[HSEsol] AgAl (space group C2/m): electronic density of states near the Fermi level (within about 0.2 eV) = 0.235 states/eV per atom
[r²SCAN+D3(BJ)] Ca2RhGeSn (space group C2/m), (010) surface, 6.6 Å film: electronic density of states near the Fermi level (within about 0.2 eV) = 0.579 states/eV per atom
[r2SCAN meta-GGA] HfNb2Sn (space group P21/m), (100) surface, 8.5 Å film: electronic density of states near the Fermi level (within about 0.2 eV) = 0.845 states/eV per atom
[BLYP] Hf4Pd (space group I4/mmm): electronic density of states near the Fermi level (within about 0.2 eV) = 1.069 states/eV per atom
[rev-vdW-DF2] SrAg2GaS4, film with its surfaces parallel to the (100) planes, about 10 Å thick (on the ordered crystal's own axes), with Te for the outermost S: electronic density of states near the Fermi level (within about 0.2 eV) = 0.520 states/eV per atom
[MVS] La3Pt2Cu4, film with its surfaces parallel to the (001) planes, about 8 Å thick ({10-11} on the underlying hexagonal axes): electronic density of states near the Fermi level (within about 0.2 eV) = 0.633 states/eV per atom
[vdW-DF2] KOsOCl4 (space group C2/m): electronic density of states near the Fermi level (within about 0.2 eV) = 0.954 states/eV per atom
[r2SCAN meta-GGA] Ag2AsS3 (space group Imm2) (remark: doubtful): electronic density of states near the Fermi level (within about 0.2 eV) = 0.362 states/eV per atom